[r²SCAN+rVV10] orthorhombic NbB(010) with a hexagonal LiPd(10-10) overlayer: work of separation = 3.76 J/m², shortest distance across = 2.38 Å, contact potential = 0.422 eV
[r²SCAN+rVV10] Im-3m Na(100) on R-3m HgIn(11-20): work of separation = 1.10 J/m², shortest distance across = 3.06 Å, contact potential = -1.40 eV